We ran r2SCAN on Mn on a Ni site at the Σ7 (321)[-111] symmetric tilt grain boundary of CsCl-structured NiAl (solute coverage of one atom per 0.92 nm²) (remark: not checked against measurements) and found that its segregation energy from a substitutional site in bulk NiAl (negative if bound) (most stable site) is -0.56 eV.